## regular Si-N bond near the interface of nitrided SiO₂ on the polar faces of 4H-SiC, 0.3 Å into the amorphous SiO2 from interface 1, the Si face, (0001), of 4H-SiC against nitrided SiO2, total charge 0, reaction: Si-N + NH3 → Si-NH2 + H-N
hybrid DFT (HSE06) results
remark: one path at one site in one model; more than one step, with one saddle converged; not checked against measurements
transition-state energy relative to the isolated neutral site and gas-phase NH₃: 3.35 eV